DFT results

Calculations on lambda-tantalum pentoxide (Pbam) with r²SCAN+rVV10 yield a static k value of 51.1. As measured, Ta2O5 (phase not stated) has a static permittivity of 25 (298 K, approximate).
Calculations on zinc-blende beryllium oxide (temperature: 300, bands: hse06, carriers: holes, doping: 19) with strained cells' stresses (r²SCAN) yield an input longitudinal modulus for the AMSET calculation of 446 GPa.